Simulation summary

Formula; Space group; System; Method; Remark; Result
tetragonal CaRu2Sb2; #139; -; WC; -; density of states within about 0.2 eV of the Fermi level 0.370 states/eV per atom
tetragonal Ag2Pd2SnSb; #99; -; DFT-HSE06; -; density of states within about 0.2 eV of the Fermi level 0.340 states/eV per atom
BaZrAsPO8; Cm; -; r2SCAN+rVV10; doubtful; hole mass (harmonic mean over directions) 4.299 m_e
orthorhombic GaAl2P3; #44; pressure: 2 GPa; PBE0; -; computed band gap 2.89 eV
trigonal Ga4B2As3Sb3; #156; -; DFT-r2SCAN; -; "lattice constant a 3.993 Å; lattice constant c 19.72 Å; density 5.431 g/cm³; mean distance to the nearest neighbour 2.366 Å"
orthorhombic ordered Nb2Te0.5Se0.5; #74; -; r2SCAN+D3(BJ)-ATM; -; formation energy -0.49 eV per atom
orthorhombic Sr2IrRuFe2Sn4; #21; same cell size and shape as Sr2IrRuFe2Ge4; DFT (LDA); -; net magnetic moment 0.18 μB per atom
Mg2RuGa3; R-3m; -; MS-PBEl; -; computed band gap 0.00 eV
cubic CuMgPtSb; #216; -; DFT (LDA); -; "density of states within about 0.2 eV of the Fermi level 0.294 states/eV per atom; mean Fermi velocity 5.839 10⁵ m/s"
tetragonal Y2Zn; #140; -; DFT-r2SCAN; -; volume 27.1 Å³ per atom
tetragonal ordered In0.5Al0.5Sn; #123; -; RPA@r2SCAN; -; formation energy 0.12 eV per atom
hexagonal ZrNiP; #194; -; SCAN; -; formation energy -1.27 eV per atom
BeCuAgGeS4; I-4; -; DFT-PBEsol; -; lowest optical phonon at the zone centre (negative if imaginary) 68.19 cm⁻¹
tetragonal Ta2Mo3IrAl2; #99; -; DFT-r2SCAN; -; "density 11.78 g/cm³; mean distance to the nearest neighbour 2.722 Å; lattice constant a 3.280 Å; lattice constant c 11.74 Å; mean distance from the Mo site to its 14 nearest neighbours 2.922 Å"
monoclinic ordered Cs0.4Li0.6At; #12; under biaxial strain of +3.6% in the (100) plane; PET-MAD-S 1.6 (machine-learned potential); -; "energy relative to the unstrained cell 4.125 meV/atom; mean in-plane stress, positive in tension 0.331 GPa"
monoclinic BaPbBiTaO6; #8; -; SCAN+rVV10; -; volume 15.4 Å³ per atom